Simulation summary

## Ti2RhN in R-3m, C substituting for N, 1 in 7
r2SCAN+SOC results
remark: doubtful: it includes the strain energy of another functional's geometry
substitution energy: 1.71 eV

## HK2S4SbZn in P-1, No. 2, Ba replacing K (Ba_K) (9-fold site), substituted fraction x = 1/8
DFT-r2SCAN results
remark: doubtful: a missing or small moment may come from starting with too little spin, or none
substitution energy: -0.69 eV

## Ag3NO3Se in R3c, No. 161, Ge replacing N (Ge_N), substituted fraction x = 1/4
PET-OMat-S (machine-learned potential) results
substitution energy: -0.85 eV

## CaPt7Si2Sr2 in C2/m, No. 12, Ba replacing Sr (Ba_Sr), substituted fraction x = 1/6
DFT-r2SCAN results
substitution energy: 0.35 eV

## CaCuPtGe2 in I-4m2, Hf substituting for Ca, 1 in 5
DFT-HSE06 results
remark: doubtful: it includes the strain energy of another functional's geometry
substitution energy: 0.93 eV

## Ga4Y3Zn2 in C2/m, No. 12, In replacing Ga (In_Ga) (next to 2 Ga and 1 Zn), substituted fraction x = 1/12
DFT-HSE06 results
substitution energy: 0.48 eV

## ordered In0.5Ga0.5AlO3 in R3m, No. 160, Pb replacing In (Pb_In), substituted fraction x = 1/4
DFT-r2SCAN results
substitution energy: 3.50 eV

## In3N8Sc4Y in C2/m, No. 12, P replacing N (P_N) (next to 2 In, 2 Sc and 2 Y), substituted fraction x = 1/16
DFT-PBEsol results
substitution energy: 2.82 eV

## Cu2Al3 in P-3m1, Fe substituting for Cu, 1 in 12
DFT (LDA) results
remark: doubtful: it includes the strain energy of another functional's geometry
substitution energy: -1.61 eV

## TaSi2 in P3112, Mg substituting for Ta, 1 in 9
PET-OMAD-S (machine-learned potential) results
substitution energy: 2.79 eV

## D019 Ir3Mo, Sr replacing Mo (Sr_Mo), substituted fraction x = 1/6
DFT-PBEsol results
substitution energy: 3.18 eV

## Ba2As in I4/mmm, P substituting for As, 1 in 10
DFT-HSE06 results
substitution energy: 0.39 eV

## In3Ga4P3As4 in R3m, Cd substituting for In (next to 4 As), 1 in 9
BLYP results
remark: doubtful: it includes the strain energy of another functional's geometry
substitution energy: 0.55 eV

## ordered In0.25Al0.75P0.5As0.5 in Cm, No. 8, Sb replacing P (Sb_P) (next to 3 Al and 1 In), substituted fraction x = 1/8
MACE-MPA-0 (machine-learned potential) results
substitution energy: 0.92 eV

## NbSi2Zr2 in P4/mbm, No. 127, Mn replacing Nb (Mn_Nb), substituted fraction x = 1/6
PET-OMat-S (machine-learned potential) results
substitution energy: 1.01 eV

## zinc-blende HgSe in F-43m, Ni substituting for Hg, 1 in 16
DFT-r2SCAN results
substitution energy: 0.51 eV